Al(CH3)3/Ru(0001) with 2.5 acac nm⁻² preadsorbed, 1.59 nm² cell, acac: acetylacetonate by rev-vdW-DF2 (remark: this method missed its lab check on clean surfaces; an adsorbed state may be short-lived) → adsorbate binding energy (negative = attractive) -1.04 eV
Rh(hfac)(CO)2 adsorbed on Rh(111) precovered with 2.5 CH3 per nm², 1.57 nm² cell, hfac: hexafluoroacetylacetonate by optB88-vdW//rev-vdW-DF2 (remark: the same calculation in rev-vdW-DF2 missed its lab check on clean surfaces; the search may have missed a lower arrangement of the layer) → adsorbate binding energy (negative = attractive) -3.66 eV, ΔΔE_ads vs. clean surface (positive = weaker binding) -0.25 eV
Ir(EtCp)(chd) adsorbed on Ir(111) precovered with 5.6 NH per nm², 1.61 nm² cell, chd: 1,3-cyclohexadiene by optB88-vdW//rev-vdW-DF2 (remark: the same calculation in rev-vdW-DF2 missed its lab check on clean surfaces; the layer rearranges into a lower form than its reference; the search may have missed a lower arrangement of the layer) → adsorbate binding energy (negative = attractive) -1.01 eV